First-principles data

compound & space group & system & theory & remark & result \\
\hline
W-Mo-Ru-Co compound WMoRuCo5 & P1 & - & hybrid DFT (HSE06) & - & computed band gap 0.00 eV \\
CaYPTe & R3m & - & DFT (PBEsol) & - & D_calc 4.536 g/cm³; ⟨d_NN⟩ 2.894 Å; unit-cell edge length a 4.159 Å; lattice parameter c 21.08 Å; avg. NN distance at the Y site (6 neighbors) 2.942 Å \\
barium calcium nickel silicide BaCaNi2Si2 & P4mm & - & MACE-MPA-0 (machine-learned potential) & doubtful: it relaxed to a cell whose proportions differ from the given one's by over 8% & wavenumber of the lowest-lying optical phonon at the Brillouin zone centre (negative if imaginary) 60.23 1/cm \\
Ta-Cr-Mo compound Ta3Cr2Mo4 & P-3m1 & uniaxially strained by +2.25% along [1-100], zero transverse strain & DFT (r2SCAN) & - & electronic density of states near the Fermi level (within about 0.2 eV) 0.566 states/eV per atom; E_strained − E_unstrained 8.305 meV/atom; σ_uniaxial (tensile > 0) 7.375 GPa \\
iridium boride IrB & Cmcm & biaxial ε_∥ = -1.5%, (010) plane & PBEsol+D3(BJ)+SOC & - & average volume per atom 10.5 A^3/atom \\
YScTi2V2Ir4 & C222 & biaxial ε_∥ = -1.5%, (001) plane & hybrid DFT (HSE06) & - & average volume per atom 17.7 A^3/atom \\
ReNiSn & P-43m & at 20 GPa & LDA (VWN) & - & electronic density of states near the Fermi level (within about 0.4 eV) 0.904 states/eV per atom; largest on-site spin moment 0.000 Bohr magnetons \\
Co-Al-Cu compound Co5AlCu & I4mm & biaxial ε_∥ = +0.8%, (001) plane & EV93 & - & net magnetic moment μ 1.01 μB per atom \\
magnesium zinc sulfide MgZn6S7 & R3m & - & DFT (r2SCAN) & - & computed minimum direct energy gap 2.770 eV \\
potassium palladium mercury chloride K2PdHg2Cl8 & C2/m & - & DFT (PBEsol) & - & static relative permittivity 10.1 \\
GeSb2Te4 & - & sheet, -2% uniaxial strain along a shortest lattice vector & HSE06@PBE & doubtful: the k-points may have missed a band edge, or a crossing of bands & computed band gap 0.60 eV \\
BaSr3Pd & I4mm & - & PET-MAD-S 1.6 (machine-learned potential) & without LO-TO splitting & ω_max(Γ) 124 1/cm \\
Y2GeCl2 & R-3m & - & DFT (LDA) & - & computed band gap 0.00 eV \\
HfTaGe & I4/mmm & - & hybrid DFT (HSE06) & - & electronic density of states near the Fermi level (within about 0.2 eV) 0.324 states/eV per atom; Hill shear modulus 79.32 GPa; E_VRH 205.8 GPa; C11 220.2 GPa; C12 174.6 GPa; C13 101.0 GPa \\
YScTl2S4 & P2/m & - & LDA (VWN) & - & electron effective mass m* 0.80 m₀ \\
strontium ruthenium sulfide Sr2RuS4 & I4/mmm & pressure: 4 GPa & WC & - & electronic density of states near the Fermi level (within about 0.2 eV) 0.667 states/eV per atom \\